First-principles data

r2SCAN+rVV10 run on Cs2HgSiTe4 (I-42m) finished: Vzz(Hg) = -10.1 ×10²¹ V/m², Hg quadrupolar asymmetry parameter ηQ = 0.00
r²SCAN run on tetragonal YPt2Cu2 (I4/mmm) finished: Vzz(Pt) = -26.4 ×10²¹ V/m², Pt quadrupolar asymmetry parameter ηQ = 0.00